{"compound": "MgCu2SiSe4", "space_group": "Pmn2_1", "system": "+2.25% shear deformation between [010] and [100]", "method": "DFT-PBEsol", "remark": "doubtful", "average high-frequency dielectric constant": 8.409, "long-wavelength index of refraction (isotropic average)": 2.900}